DFT results

## LaPt3Au2 (space group P6/mmm)
r²SCAN results
interband ε2 (3 eV): 11
interband ε2 (5 eV): 6.3

## ZrNi2Al5 (space group I4/mmm)
r²SCAN results
interband ε2 (0.5 eV): 32
interband ε2 (0.75 eV): 32
interband ε2 (1 eV): 30
interband ε2 (1.25 eV): 26
interband ε2 (1.5 eV): 22
interband ε2 (2 eV): 19

## Pd5Au7 (space group C2/m)
r²SCAN results
interband ε2 (0.5 eV): 43
interband ε2 (0.75 eV): 36
interband ε2 (1 eV): 32
interband ε2 (1.25 eV): 27
interband ε2 (1.5 eV): 23
interband ε2 (2 eV): 17

## Ti6NiC4 (space group Cmcm)
r²SCAN results
interband ε2 (0.5 eV): 68
interband ε2 (0.75 eV): 44
interband ε2 (1 eV): 37
interband ε2 (1.25 eV): 30
interband ε2 (1.5 eV): 18
interband ε2 (2 eV): 15